Computed values

Q: What does MS2 give for Ba2TlPCl2 (space group P-6m2) (+3% biaxial strain in the (0001) plane)?
A: The strain energy E$_{s}$ is 10.36 meV atom⁻¹ and the mean in-plane stress σ$_{∥}$ (positive = tensile) is 1.663 GPa.

Q: What does PET-MAD-S 1.6 (machine-learned potential) give for InAl$_{2}$B$_{2}$BiSb$_{4}$ (space group Imm2, no. 44) (+2.25% [001]/[100] shear strain)?
A: The strain energy E$_{s}$ is 1.879 meV atom⁻¹ and the τ is 1.048 GPa.

Q: What does PET-OMat-S (machine-learned potential) give for CrZr$_{4}$N$_{5}$ (space group R$\bar{3}$m, no. 166) (+3.6% [0001] uniaxial strain)?
A: The strain energy E$_{s}$ is 11.95 meV atom⁻¹ and the stress along the uniaxial loading direction (positive for tension) is 9.465 GPa.

Task: estimate the SevenNet-0 (machine-learned potential) result for RuPdNi2B2 (space group Fmm2) (-2.4% biaxial strain in the (010) plane).
Answer: strain energy E$_{s}$ 9.733 meV atom⁻¹ and mean in-plane stress σ$_{∥}$ (positive = tensile) -6.369 GPa

Q: What does r2SCAN give for chalcopyrite AlAgS$_{2}$ (space group I$\bar{4}$2d, no. 122) ((100) in-plane biaxial strain of +2%)?
A: The strain energy E$_{s}$ is 3.464 meV atom⁻¹ and the mean in-plane stress σ$_{∥}$ (positive = tensile) is 1.328 GPa.

Task: estimate the SevenNet-l3i5 (machine-learned potential) result for BaVMnP2 (space group I-4m2) (-2.25% biaxial strain in the (001) plane).
Answer: strain energy E$_{s}$ 6.935 meV atom⁻¹ and mean in-plane stress σ$_{∥}$ (positive = tensile) -2.665 GPa

Task: estimate the PET-OMat-S (machine-learned potential) result for rutile VO$_{2}$ (space group P4$_{2}$/mnm, no. 136) (+1.12% [110]/[001] shear strain) (remark: doubtful: it relaxed to a cell whose proportions differ from the given one's by over 8%).
Answer: strain energy E$_{s}$ 0.431 meV atom⁻¹ and τ 1.248 GPa

Task: estimate the EAM (force field) result for Al$_{3}$Ni (space group Pmmm, no. 47) ((001) in-plane biaxial strain of -0.8%).
Answer: strain energy E$_{s}$ 0.713 meV atom⁻¹ and mean in-plane stress σ$_{∥}$ (positive = tensile) -1.011 GPa

Q: What does MACE-MPA-0 (machine-learned potential) give for ZnV2O4 (space group I41/amd) (+3% biaxial strain in the (100) plane)?
A: The strain energy E$_{s}$ is 14.42 meV atom⁻¹ and the mean in-plane stress σ$_{∥}$ (positive = tensile) is 6.748 GPa.

Q: What does HSE06 give for L12 Pd$_{3}$Ti (+2.4% biaxial strain in (111), no Poisson relaxation)?
A: The strain energy E$_{s}$ is 23.00 meV atom⁻¹ and the mean in-plane stress σ$_{∥}$ (positive = tensile) is 9.727 GPa.

Q: What does PET-OMAD-S (machine-learned potential) give for Tl5Br4I (space group C2/m) (+3% biaxial strain in the (001) plane)?
A: The strain energy E$_{s}$ is 3.932 meV atom⁻¹ and the mean in-plane stress σ$_{∥}$ (positive = tensile) is 0.611 GPa.

Task: estimate the rVV10 result for Ge$_{2}$H$_{6}$O$_{2}$S (space group Cmcm, no. 63) ([010] axis strained by -2.25%, remaining dimensions unchanged).
Answer: strain energy E$_{s}$ 0.558 meV atom⁻¹ and stress along the uniaxial loading direction (positive for tension) -0.614 GPa

Task: estimate the HSE06 result for Ga$_{4}$Au$_{3}$NiCa$_{2}$ (space group P$\bar{4}$m2, no. 115) ((100) in-plane biaxial strain of +1.2%) (remark: doubtful).
Answer: strain energy E$_{s}$ 1.436 meV atom⁻¹

Q: What does revTPSS give for RbKCdO2 (space group I4mm) (+3% biaxial strain in the (001) plane)?
A: The strain energy E$_{s}$ is 4.146 meV atom⁻¹ and the mean in-plane stress σ$_{∥}$ (positive = tensile) is 1.004 GPa.

Q: What does SOGGA give for Cu2CdGeS2Te2 (space group Fmm2) (+1.5% uniaxial strain along [001], other dimensions held)?
A: The strain energy E$_{s}$ is 1.148 meV atom⁻¹ and the stress along the uniaxial loading direction (positive for tension) is 1.194 GPa.

Q: What does PBEsol give for a sheet of As2Se3 (-1.2% biaxial strain in its plane)?
A: The strain energy E$_{s}$ is 2.232 meV atom⁻¹ and the average in-plane stress σ$_{2D}$ (+ tensile, − compressive) is -0.702 N/m.